{"formula": "SnZrVS6", "sg": "No. 156", "xc": "DFT-LDA", "remark": "doubtful: it includes the strain energy of another functional's geometry", "E_f [eV/atom]": -1.00}
{"formula": "Cr2InC", "sg": "No. 194", "xc": "r2SCAN meta-GGA", "remark": "doubtful: the run may have ended in a false, metastable or unconverged electronic or spin state", "E_f [eV/atom]": 0.05}
{"formula": "Hf3TaCu4", "sg": "P4/mmm", "xc": "TM", "remark": "doubtful: it includes the strain energy of another functional's geometry", "E_f [eV/atom]": 0.00}
{"formula": "V4S2Te3Se3", "sg": "No. 6", "xc": "DFT-LDA", "remark": "doubtful: it includes the strain energy of another functional's geometry", "E_f [eV/atom]": -0.64}
{"formula": "Na3NbS2Se2", "sg": "Cmm2", "xc": "PET-OMat-S (machine-learned potential)", "E_f [eV/atom]": -1.03}
{"formula": "NaLi3H4Se4", "sg": "No. 3", "xc": "DFT-LDA", "remark": "doubtful: it includes the strain energy of another functional's geometry", "E_f [eV/atom]": -0.64}
{"formula": "Y4InS3", "sg": "No. 139", "xc": "GGA-PBEsol", "E_f [eV/atom]": -1.67}
{"formula": "Ca2LaInS4", "sg": "Imma", "case": "Imma order with 62% unlike pairs", "xc": "vdW-DF-C09", "remark": "doubtful: it includes the strain energy of another functional's geometry", "E_f [eV/atom]": -1.96}
{"formula": "PtCo5Al6", "sg": "No. 65", "xc": "GGA-PBEsol", "E_f [eV/atom]": -0.67}
{"formula": "Sr2TeI2", "sg": "No. 166", "xc": "rVV10", "E_f [eV/atom]": -1.94}
{"formula": "Hf3FeIr2", "sg": "No. 123", "xc": "PET-OMat-S (machine-learned potential)", "E_f [eV/atom]": -0.72}
{"formula": "Ba3SrO4", "sg": "No. 65", "xc": "MACE-MPA-0 (machine-learned potential)", "E_f [eV/atom]": -2.64}
{"formula": "Co3AuSn6", "sg": "No. 166", "xc": "r2SCAN+rVV10", "E_f [eV/atom]": -0.01}
{"formula": "Ga4NP2Sb", "sg": "P3m1", "xc": "AM05", "remark": "doubtful: it includes the strain energy of another functional's geometry", "E_f [eV/atom]": -0.12}
{"formula": "CoIrSi", "sg": "No. 194", "xc": "GGA-PBEsol", "E_f [eV/atom]": -0.45}
{"formula": "Mg4Ni3In", "sg": "P4/mmm", "xc": "GGA-PBEsol", "E_f [eV/atom]": -0.08}
{"formula": "CsIrS2", "sg": "R3m", "xc": "RPA@PBEsol", "remark": "doubtful: it includes the strain energy of another functional's geometry", "E_f [eV/atom]": -0.83}
{"formula": "Na2TiN2", "sg": "No. 164", "xc": "RPA@r2SCAN", "E_f [eV/atom]": -0.62}
{"formula": "HfNbO4", "sg": "No. 7", "xc": "SevenNet-0 (machine-learned potential)", "E_f [eV/atom]": -2.94}
{"formula": "SnReS4", "sg": "P3m1", "xc": "HSE06 hybrid DFT", "remark": "doubtful: it includes the strain energy of another functional's geometry", "E_f [eV/atom]": -0.24}
{"formula": "Hf3TiSe8", "sg": "R-3m", "xc": "rSCAN", "remark": "doubtful: it includes the strain energy of another functional's geometry", "E_f [eV/atom]": -1.48}
{"formula": "CaYPd2Sn2", "sg": "No. 164", "xc": "GGA-PBEsol", "E_f [eV/atom]": -0.87}
{"formula": "Mn4CoNi7Al4", "sg": "No. 215", "xc": "GGA-PBEsol", "E_f [eV/atom]": -0.38}
{"formula": "ZrSiS4", "sg": "I41/a", "xc": "r2SCAN meta-GGA", "E_f [eV/atom]": -1.10}